DFT results

Crystal	Symmetry	System	Method	Remark	Semilocal ionisation potential IP = E_vac − E_V [eV]	Semi-local DFT electron affinity (EA) [eV]
KNaGa2Ti4O12	P21/m	(001) surface	r²SCAN+rVV10	-	5.14	1.59
Li2HfCl6	P-31m	(0001) surface	r²SCAN+rVV10	-	8.50	4.33
In(OH)2F(001) surface	P2_1, monoclinic	-	r²SCAN+rVV10	-	9.16	5.90
Cd3Zn(SH)SeS2Cl	P21/m	(001) surface	r²SCAN+rVV10	about 1.1 eV more on a face of like energy	5.86	4.06